Simulation summary

## CoSi2 (#225), unsupported (110) film with a thickness of 0.75 nm, made, 4 layers of atoms, upper face decorated with ordered oxygen adatoms at an areal density of 5 nm⁻²
DFT-r2SCAN results
remark: not checked against measurements
E_ads per O atom (vs. ½ O2, negative = exothermic, ZPE excluded): -3.75 eV

## gaseous BiMe2Cl
PBE0-D3(BJ) results
permanent dipole moment: 3.56 D
HOMO energy level: -7.16 eV
computed HOMO-LUMO energy gap: 5.76 eV
zero-point vibrational correction: 190.7 kJ mol⁻¹
standard molar entropy S°_m(298 K): 372 J/(mol K)
harmonic frequency of the strongest IR band: 319 cm⁻¹

## monoclinic HfO2 (P21/c), Mo on Hf's site, charge -2, spin 1, about C1 symmetry, nucleus: O with 3 Hf at 2.07 to 2.12 Å, 2.65 Å from the atom with the most spin
PBEsol on HSE06 geometries results
remark: this charge is never the stable one
¹⁷O Fermi contact term: -19.2 MHz
uniaxial hyperfine constant b of the oxygen-17 nucleus (A∥ = a + 2b): -2.94 MHz
¹⁷O CQ: 1.09 MHz
site spin magnetisation (Voronoi-cell integration): 0.059 electrons

## bare Si(100), with buckled dimers (p(2×2)), surface Si atom (bonded to 3 Si, and to C of the adsorbate; 0.2 Å below the adsorbate-free surface's top heavy atom) beside reacted AlEt3 (split into C4H10Al (on Si) and C2H5 (on Si)), coverage 0.85 per nm²
r2SCAN ΔSCF on r2SCAN+rVV10 geometries results
remark: its lab check passed, but had no case like this; other products may be lower
Si 2p3/2 XPS peak position on a binding-energy scale zeroed at the adsorbate-free surface's vacuum level and calibrated with one measured line: 104.40 eV
XPS chemical shift of Si 2p3/2 from the substrate component: 0.15 eV
initial-state contribution to the substrate-referenced silicon 2p3/2 binding-energy shift: -0.04 eV
Si 2p3/2 final-state shift vs. the substrate line: 0.19 eV